formula	case	theory	remark	thermochemical reaction threshold ΔE(0 K) [eV]
dissociative electron capture by Ru(OAc) in the gas phase to form Ru⁻ and OAc	-	r²SCAN-D4//ωB97X-D3(BJ)	not checked against measurements; an atom's spin-orbit lowering may be too small	2.49
gas-phase dissociative electron attachment e⁻ + AsCl2(NEt2) → AsCl(NEt2)⁻ + Cl	-	B2GP-PLYP-D3(BJ)//ωB97X-D3(BJ)	not checked against measurements	1.91
the gas-phase dissociative ionization e⁻ + TiF2Cl → TiFCl + F⁺ + 2 e⁻	-	r²SCAN-D4//ωB97X-D3(BJ)	not checked against measurements	23.91
gas-phase ion-pair formation e⁻ + SiCpH → SiCp⁺ + H⁻ + e⁻	-	B2GP-PLYP-D3(BJ)//ωB97X-D3(BJ)	not checked against measurements	7.49
the gas-phase dissociative ionization e⁻ + CoCl2(SMe2) → CoCl2 + Me2S⁺ + 2 e⁻	-	B2GP-PLYP-D3(BJ)//ωB97X-D3(BJ)	not checked against measurements	9.54
the gas-phase dissociative ionization e⁻ + WCl2(NH2) → WCl(NH2) + Cl⁺ + 2 e⁻	-	CCSD(T)//ωB97X-D3(BJ)	not checked against measurements; a ground state's spin is unsure	17.44
gas-phase dissociative electron attachment e⁻ + AgCl(CNMe) → Ag(CNMe)⁻ (as loosely held pieces) + Cl	CNMe: methyl isocyanide	ωB97M-V//ωB97X-D3(BJ)	not checked against measurements	3.33
gas-phase dissociative ionization e⁻ + IrCp(chd) → IrCp + chd⁺ + 2 e⁻	chd: 1,3-cyclohexadiene	PBE0-D3(BJ)//ωB97X-D3(BJ)	not checked against measurements	12.71
dissociative ionization of gaseous AsCl₂(NCO) to AsCl₂⁺ + NCO + 2e⁻ by electron impact	-	ωB97M-V//ωB97X-D3(BJ)	not checked against measurements	11.83
gas-phase dissociative ionization e⁻ + GaH2(NHMe) → GaH(NHMe)⁺ + H + 2 e⁻	-	PBE0-D3(BJ)//ωB97X-D3(BJ)	not checked against measurements	10.02
gas-phase dissociative electron attachment e⁻ + In(NMe2)2 → In(NMe2)⁻ + NMe2	-	r²SCAN-D4//ωB97X-D3(BJ)	not checked against measurements	0.36
process C₂F₃Br(g) + e⁻ → CF₂CBr(g) + F⁺(g) + 2e⁻	parent molecule: bromotrifluoroethylene	B2GP-PLYP-D3(BJ)//ωB97X-D3(BJ)	this method's mean absolute error is over its lab check's limit	22.31
dissociative attachment process e + PtCl(CO)₂ → Cl⁻ + Pt(CO)₂ in the gas phase	-	B2GP-PLYP-D3(BJ)//ωB97X-D3(BJ)	not checked against measurements	-1.59
gas-phase dissociative ionization e⁻ + GeMe2Et → GeMeEt⁺ + CH3 + 2 e⁻	-	PBE0-D3(BJ)//ωB97X-D3(BJ)	not checked against measurements	9.70
electron ionization of gaseous Si(SH)₄ with neutral loss of Si(SH)₃ to leave SH⁺ and 2 free electrons	-	PBE0-D3(BJ)//ωB97X-D3(BJ)	not checked against measurements	13.95
gas-phase dissociative electron attachment e⁻ + MoCl3(NCMe)2 → MoCl2(NCMe)2 + Cl⁻	NCMe: acetonitrile	B2GP-PLYP-D3(BJ)//ωB97X-D3(BJ)	not checked against measurements	-0.05